Task: estimate the r2SCAN+rVV10 result for Ba6Ag2Zn (space group Fmmm).
Answer: rigidity modulus 9.5 GPa, E 23.9 GPa, lateral contraction ratio ν 0.26, density 4.81 g/cm^3, modulus of hydrostatic compression 16.5 GPa and universal anisotropy factor A_U 0.30

Task: estimate the r2SCAN result for LaNb2Ga4 (space group I4/mmm).
Answer: rigidity modulus 55.5 GPa, E 144 GPa, lateral contraction ratio ν 0.29, density 7.57 g/cm^3, modulus of hydrostatic compression 116 GPa and universal anisotropy factor A_U 0.88

Task: estimate the r2SCAN result for Zr2Pd9Cu (space group P4/mmm).
Answer: rigidity modulus 66.1 GPa, E 176 GPa, lateral contraction ratio ν 0.33, density 10.8 g/cm^3, modulus of hydrostatic compression 177 GPa and universal anisotropy factor A_U 0.98

Task: estimate the r2SCAN result for NiCu5Au6 (space group Immm).
Answer: rigidity modulus 32.6 GPa, E 91.8 GPa, lateral contraction ratio ν 0.41, density 15 g/cm^3, modulus of hydrostatic compression 162 GPa and universal anisotropy factor A_U 4.9

Task: estimate the r2SCAN+rVV10 result for C12H7N2O7Pr (space group Cc).
Answer: rigidity modulus 14.4 GPa, E 38.0 GPa, lateral contraction ratio ν 0.32, density 2.47 g/cm^3, modulus of hydrostatic compression 30.4 GPa and universal anisotropy factor A_U 2.2

Task: estimate the r2SCAN result for MgPdPtSn (space group F-43m).
Answer: rigidity modulus 36.8 GPa, E 102 GPa, lateral contraction ratio ν 0.38, density 11 g/cm^3, modulus of hydrostatic compression 140 GPa and universal anisotropy factor A_U 3.7

Q: What does r2SCAN give for Ba3Sr2In4 (space group P-3m1)?
A: The rigidity modulus is 13.5 GPa, the E is 33.3 GPa, the lateral contraction ratio ν is 0.23, the density is 5.06 g/cm^3, the modulus of hydrostatic compression is 20.6 GPa and the universal anisotropy factor A_U is 0.63.

Task: estimate the r2SCAN result for MgAgAl3 (space group P2_1/m).
Answer: rigidity modulus 33.1 GPa, E 86.2 GPa, lateral contraction ratio ν 0.30, density 3.94 g/cm^3, modulus of hydrostatic compression 71.9 GPa and universal anisotropy factor A_U 0.39

Task: estimate the r2SCAN+U result for delafossite silver iron oxide (space group R-3m).
Answer: rigidity modulus 40.7 GPa, E 112 GPa, lateral contraction ratio ν 0.37, density 6.51 g/cm^3, modulus of hydrostatic compression 143 GPa and universal anisotropy factor A_U 7.2
When it is measured, the density is 6.39 g/cm³ (delafossite, single crystal, Berman balance in toluene).

Task: estimate the r2SCAN+rVV10 result for C10H8N6O4Tl2 (space group P2_1/c).
Answer: rigidity modulus 6.9 GPa, E 18.7 GPa, lateral contraction ratio ν 0.36, density 3.42 g/cm^3, modulus of hydrostatic compression 18.8 GPa and universal anisotropy factor A_U 6.0

Q: What does r2SCAN+rVV10 give for Bi(N3)3 (bismuth(III) azide) (space group P-1)?
A: The rigidity modulus is 14.6 GPa, the E is 37.0 GPa, the lateral contraction ratio ν is 0.26, the density is 4.14 g/cm^3, the modulus of hydrostatic compression is 24.5 GPa and the universal anisotropy factor A_U is 2.8.

Task: estimate the r2SCAN result for MnPd8Cu2 (space group C2/m).
Answer: rigidity modulus 55.5 GPa, E 150 GPa, lateral contraction ratio ν 0.35, density 10.9 g/cm^3, modulus of hydrostatic compression 172 GPa and universal anisotropy factor A_U 1.6

Task: estimate the r2SCAN result for MgNi6As4 (space group P-6m2).
Answer: rigidity modulus 37.7 GPa, E 104 GPa, lateral contraction ratio ν 0.39, density 7.66 g/cm^3, modulus of hydrostatic compression 152 GPa and universal anisotropy factor A_U 0.28

Task: estimate the r2SCAN result for Ta4Nb3W (space group P4/mmm).
Answer: rigidity modulus 52.5 GPa, E 145 GPa, lateral contraction ratio ν 0.38, density 13.9 g/cm^3, modulus of hydrostatic compression 202 GPa and universal anisotropy factor A_U 0.14

Task: estimate the r2SCAN result for InB4O7 (space group Pmn21).
Answer: rigidity modulus 118 GPa, E 278 GPa, lateral contraction ratio ν 0.18, density 4.44 g/cm^3, modulus of hydrostatic compression 143 GPa and universal anisotropy factor A_U 0.16

Q: What does r2SCAN give for half-Heusler NbRhSn?
A: The rigidity modulus is 70.8 GPa, the E is 186 GPa, the lateral contraction ratio ν is 0.32, the density is 8.91 g/cm^3, the modulus of hydrostatic compression is 170 GPa and the universal anisotropy factor A_U is 0.01.
In the lab, NbRhSn (F-43m) shows a density of 9.06 g/cm³ (AgAsMg type, powder, X-ray density).

Q: What does r2SCAN give for HfTaFe2 (space group P4/mmm)?
A: The rigidity modulus is 77.3 GPa, the E is 203 GPa, the lateral contraction ratio ν is 0.32, the density is 13.1 g/cm^3, the modulus of hydrostatic compression is 185 GPa and the universal anisotropy factor A_U is 0.34.

Task: estimate the r2SCAN result for Sr2IrIn (space group Amm2).
Answer: rigidity modulus 16.9 GPa, E 44.1 GPa, lateral contraction ratio ν 0.30, density 6.53 g/cm^3, modulus of hydrostatic compression 37.4 GPa and universal anisotropy factor A_U 0.28

Q: What does r2SCAN+U give for La2FePtO6 (space group P-1)?
A: The rigidity modulus is 32.8 GPa, the E is 91.9 GPa, the lateral contraction ratio ν is 0.40, the density is 8.15 g/cm^3, the modulus of hydrostatic compression is 146 GPa and the universal anisotropy factor A_U is 7.1.

Q: What does r2SCAN give for Sc2VGaC (space group P4/mmm)?
A: The rigidity modulus is 91.0 GPa, the E is 217 GPa, the lateral contraction ratio ν is 0.19, the density is 4.58 g/cm^3, the modulus of hydrostatic compression is 118 GPa and the universal anisotropy factor A_U is 0.36.

Q: What does r2SCAN give for IrPdCuGa (space group F-43m)?
A: The rigidity modulus is 70.8 GPa, the E is 191 GPa, the lateral contraction ratio ν is 0.35, the density is 13.3 g/cm^3, the modulus of hydrostatic compression is 215 GPa and the universal anisotropy factor A_U is 1.5.

Task: estimate the r2SCAN result for Th2N2Se (space group P-3m1).
Answer: rigidity modulus 63.3 GPa, E 162 GPa, lateral contraction ratio ν 0.28, density 9.32 g/cm^3, modulus of hydrostatic compression 122 GPa and universal anisotropy factor A_U 0.17
Experimentally, it has a density of 9.43 g/cm³ (Ce2O2S type, X-ray density, X-ray diffraction).

Q: What does r2SCAN give for Ca4Pd7Au6 (space group Im-3m)?
A: The rigidity modulus is 18.4 GPa, the E is 52.2 GPa, the lateral contraction ratio ν is 0.42, the density is 10.7 g/cm^3, the modulus of hydrostatic compression is 103 GPa and the universal anisotropy factor A_U is 0.14.

Task: estimate the r2SCAN result for Ba2PdPt3Ga4 (space group P-4m2).
Answer: rigidity modulus 16.7 GPa, E 47.1 GPa, lateral contraction ratio ν 0.41, density 9.83 g/cm^3, modulus of hydrostatic compression 88.5 GPa and universal anisotropy factor A_U 6.7

Task: estimate the r2SCAN result for TaV5C4 (space group C2/m).
Answer: rigidity modulus 121 GPa, E 312 GPa, lateral contraction ratio ν 0.29, density 7.43 g/cm^3, modulus of hydrostatic compression 243 GPa and universal anisotropy factor A_U 1.2

Task: estimate the r2SCAN result for Mn3RhIr12 (space group P4/mmm).
Answer: rigidity modulus 181 GPa, E 452 GPa, lateral contraction ratio ν 0.25, density 19.1 g/cm^3, modulus of hydrostatic compression 301 GPa and universal anisotropy factor A_U 0.36

Q: What does r2SCAN+rVV10 give for TaNbSe (space group P4/nmm)?
A: The rigidity modulus is 53.3 GPa, the E is 132 GPa, the lateral contraction ratio ν is 0.24, the density is 10.4 g/cm^3, the modulus of hydrostatic compression is 65.2 GPa and the universal anisotropy factor A_U is 2.8.

Q: What does r2SCAN+rVV10 give for Y7FeCl12 (space group R-3)?
A: The rigidity modulus is 11.4 GPa, the E is 29.1 GPa, the lateral contraction ratio ν is 0.27, the density is 3.41 g/cm^3, the modulus of hydrostatic compression is 19.8 GPa and the universal anisotropy factor A_U is 1.2.

Task: estimate the r2SCAN result for Ca5(PO4)3Cl (space group P63/m).
Answer: rigidity modulus 43.5 GPa, E 110 GPa, lateral contraction ratio ν 0.27, density 3.17 g/cm^3, modulus of hydrostatic compression 74.1 GPa and universal anisotropy factor A_U 0.26
Experiment gives it a density of 3.178 g/cm³ (chlorapatite, 298 K, X-ray density, X-ray diffraction). Experiment gives Ca5(PO4)3Cl (apatite) a shear modulus of 37.1 GPa (powder, synthetic, isotropic compact, extrapolated from high pressure to full density, ultrasonic wave propagation) and a Poisson's ratio of 0.27 (powder, synthetic, isotropic compact, extrapolated from high pressure to full density, ultrasonic wave propagation). Experiment gives Ca5(PO4)3Cl (chlorapatite) a Young's modulus of 94.3 GPa (synthetic, ultrasonic) and a bulk modulus of 93 GPa.

Q: What does r2SCAN give for Ba2TaN3 (space group Cmcm)?
A: The rigidity modulus is 29.0 GPa, the E is 77.5 GPa, the lateral contraction ratio ν is 0.33, the density is 6.52 g/cm^3, the modulus of hydrostatic compression is 77.9 GPa and the universal anisotropy factor A_U is 1.0.

Q: What does r2SCAN give for Sr3Au2Al7 (space group R-3m)?
A: The rigidity modulus is 42.7 GPa, the E is 105 GPa, the lateral contraction ratio ν is 0.23, the density is 5.39 g/cm^3, the modulus of hydrostatic compression is 64.8 GPa and the universal anisotropy factor A_U is 0.07.

Task: estimate the r2SCAN result for AlTi4Se4S4 (space group F-43m).
Answer: rigidity modulus 31.6 GPa, E 80.6 GPa, lateral contraction ratio ν 0.27, density 3.96 g/cm^3, modulus of hydrostatic compression 59.6 GPa and universal anisotropy factor A_U 0.27